Calculated properties

Ge4SiSn3 (Fmm2); r²SCAN; density of states within about 0.4 eV of the Fermi level 0.046 states/eV per atom; energy of mixing from SnGe and SiGe in the Pmma structure 22.23 meV/atom
palladium ditelluride (Pa-3), (111) surface plane, thickness t = 3.8 Å; r²SCAN; surface energy 0.6 J/m²
Cs4SnPb3Br12 (Im-3m); PBEsol; formation energy -1.4 eV per atom
cadmium telluride, (110) surface plane, thickness t = 7.0 Å; PET-OMAD-S+D3(BJ) (machine-learned potential); surface energy 0.5 J/m²
CeO2 (I41/amd), (001) surface, 5.9 Å film; PBE; surface energy 0.7 J/m² [measured: CeO2 (Fm-3m): mean surface energy = 1.16 J/m² (surface enthalpy, anhydrous surface, averaged over facets, calorimetry on nanoparticles)]
Br3ClCs2Li2 (P4mm); PBE; hole mass (harmonic mean over directions) 0.913 m_e; shear modulus (Hill average) 5.67 GPa; Young's modulus (Hill average) 15.09 GPa; highest zone-centre vibration of the computed cell 366.1 cm⁻¹; energy of mixing from CsLiBr2 and CsLiCl2 in the P4/nmm structure 6.552 meV/atom; Poisson's ratio (Hill average) 0.329
NbMo, (100) film, about 8 Å thick, with Ta for the outermost Mo; PBE; work function 3.8 eV
lithium niobite (P63/mmc), (11-20) surface plane, thickness t = 7.2 Å; r²SCAN (remark: doubtful: it includes the strain energy of another functional's geometry); surface energy 2.4 J/m²